{"compound": "cubic Zn₄SeS₃", "space_group": "P4̄3m", "system": "phosphorus-on-sulfur substitution, ordered alloy, under the most favorable growth conditions for the defect, Δμ_P = -0.4 eV and Δμ_S = -1.77 eV relative to the elemental phases", "method": "r²SCAN with HSE06 band edges", "remark": "an unsure finite-size correction; not checked against measurements", "defect formation energy at the valence band maximum (q = +3) [eV]": 1.50}
{"compound": "hydroxylated (1̄11) surface of monoclinic HfO₂ with 2.3 terminal and 2.3 bridging OH groups per nm²", "system": "surface Hf atom (bonded to 6 O, and to N of the adsorbate; 1.8 Å below the adsorbate-free surface's top heavy atom; one of 2 alike) beside the adsorbed product of the step O-Hf(NMe2)3* + O → O-Hf(NMe2)2(NMeCH2)* + OH (earlier: Hf(NMe2)4 binds at O-H and loses NMe2 as HNMe2), at a coverage of 0.76/nm²", "method": "r²SCAN on r²SCAN+rVV10 geometries", "remark": "the product may have lower forms", "atoms-in-molecules (AIM) charge on Hf in the ground state [e]": 2.64, "Q_Bader of Hf (final state, incl. core-hole charge) [e]": 2.73, "site-resolved Hf spin moment in the electronic ground state [μB]": 0.02, "local spin magnetic moment on Hf in the core-hole state [μB]": 0.14, "full span of initial-state Hf 4f7/2 XPS shifts within the set of like atoms (highest − lowest) [eV]": 0.09}
{"compound": "uncovered (111) face of copper", "system": "Ga atom (bonded to 3 F, and to Cu of the surface) of intact adsorbed GaF3, at a coverage of 1.14/nm²", "method": "PBEsol ΔSCF on r²SCAN+rVV10 geometries", "remark": "not checked against measurements", "work-function-corrected Ga 2p3/2 binding energy shift vs. Ga with 3 bonded F neighbours in GaF₃ vapour (Φ of the adsorbate-free surface added) [eV]": -5.81}
{"compound": "otherwise unpassivated Si(001)-(2×1) with Ge in the topmost layer", "system": "reaction GeCl3* → GeCl2* + Cl* (decomposition of an adsorbed fragment; the group's Cl moves to a surface Ge atom that is two bonds from its site, and its Ge atom bonds to a surface Ge atom that is two bonds from its site) at the two atoms of one dimer (Ge-GeCl3 and Ge-Cl), surface cell area 2.36 nm²", "method": "transition-state theory on rev-vdW-DF2//r²SCAN+rVV10", "remark": "r2SCAN+rVV10 missed its lab check on barriers; a state with two lone dangling bonds may have a lower, spin-polarized form; may be too high, as neighbouring dimers tilt alike at a saddle", "base-10 logarithm of the barrier-crossing rate constant in s⁻¹ at 400 °C": 9.1, "base-10 logarithm of the barrier-crossing rate constant in s⁻¹ at 600 °C": 10.0, "base-10 logarithm of the barrier-crossing rate constant in s⁻¹ at 800 °C": 10.5, "base-10 logarithm of the barrier-crossing rate constant in s⁻¹ at 1000 °C": 10.9}
{"compound": "amorphous In-Ga-Zn-O (In:Ga:Zn = 3:1:1)", "system": "O atom (bonded to 1 In and 2 Ga; 3.97 Å from the defect) at an O vacancy holding two H (charge 0; as two H on metals; the missing O was bonded to 4 In; nearest metals In at 2.1 Å, In at 2.2 Å, In at 2.4 Å, In at 2.6 Å and In at 3.8 Å)", "method": "DFT (r2SCAN)", "remark": "not checked against measurements; a learned potential made the glass; the structure isn't a minimum in HSE06; with the core hole its sign may differ", "O 1s XPS binding energy shift (initial-state approximation) referenced to the mean of all O sites in the defect-free film [eV]": -0.04, "O 1s BE shift (initial state only, same atom, defective minus pristine) [eV]": -0.06}
{"compound": "SiO₂ on 4H-SiC(0001) and (000-1)", "system": "added Sb atom (bonded to 3 O at 1.94 to 2.01 Å; 4.8 Å into the amorphous SiO2 from the interface at the Si face (0001) of 4H-SiC) at a Si dangling bond (backed by three O) with Sb in place of the Si (charge 0; 4.8 Å into the amorphous SiO2 from the interface at the Si face (0001) of 4H-SiC) in a stack", "method": "PBEsol ΔSCF on HSE06 geometries", "remark": "atoms' shifts narrowly missed their lab check; one small model of the interface", "difference of the Sb 3d binding energy from that of gaseous SbH3 (the solid's counted from the valence band maximum of 4H-SiC, and the gas's from the vacuum level) [eV]": -6.00}
{"compound": "Zn at one outermost-plane Si site of the Si-terminated C49-TiSi₂(021) slab", "system": "a<c<b cell choice", "method": "RPBE on rescaled rev-vdW-DF2 geometries", "remark": "the same calculation in rev-vdW-DF2 missed its lab check on pure metals; the real surface would probably be partly covered by its own adatoms; metastable, as the impurity lies lower away from the site", "substitution energy of Zn for Si relative to bulk Zn and bulk Si [eV]": 0.27, "impurity segregation energy, E(this site) − E(same site type 5.4 Å deep) [eV]": -0.33}
{"compound": "interstitial B at the metastable form of the coincidence interface of Si-terminated NiSi2(111) with N-terminated TiN(111)", "system": "one solute per 0.88 nm² of interface, lattice-matched at 7:12 surface cells with a 10.9° twist, mismatch strain of -2.8% and -2.8% taken up by TiN", "method": "RPBE", "remark": "not checked against measurements; an idealized interface, with no sites tried inside the TiN; the clean interface may be only metastable", "interstitial segregation energy from bulk NiSi₂ at the lowest-energy segregation site (negative if exothermic) [eV]": -3.09}